First-principles data

Q: What does DFT (LDA) give for Sn replacing Mn in MnPS3 (space group C2/m, No. 12) (1 out of 6)?
A: The net μ_spin per cell is 5 μ_B and the largest local spin magnetic moment μ_spin is 4.118 μ_B.